Mg2CuZnS4 [P4mm]; PET-OMAD-S (machine-learned potential); incompressibility 89 GPa
ordered Ca0.5Sr0.5ZrO3 [Pmm2]; MACE-MPA-0 (machine-learned potential); incompressibility 120 GPa
Nb4VN5 [I4/mmm]; MACE-MPA-0 (machine-learned potential); incompressibility 269 GPa
V6CuNi [Pm-3]; MACE-MPA-0 (machine-learned potential); incompressibility 134 GPa
AuCu3-type ScIn3; DFT-PBEsol; incompressibility 65 GPa
HfTaC2 [R3m]; PET-OMAD-S (machine-learned potential); incompressibility 190 GPa
Mg7SSe6 [Imm2]; MACE-MPA-0 (machine-learned potential); incompressibility 50 GPa
Zn3SiO5 [P4/nmm]; MACE-MPA-0 (machine-learned potential); incompressibility 147 GPa